DFT results

r²SCAN gives AuCu2Zn2 in C2/m a Vzz(Au) of -12.2 ×10²¹ V/m² and an EFG asymmetry (Au) of 0.21.
r²SCAN gives ScAu2Zn3 in P6/mmm a Vzz(Au) of -5.00 ×10²¹ V/m² and an EFG asymmetry (Au) of 0.00.